{"compound": "gas-phase reaction PtF4 → PtF3 + F", "method": "RPBE//PBE0-D3(BJ)", "remark": "not checked against measurements; spin-orbit coupling is treated only roughly", "reaction enthalpy ΔrH at T = 298 K [kJ mol⁻¹]": 316.6}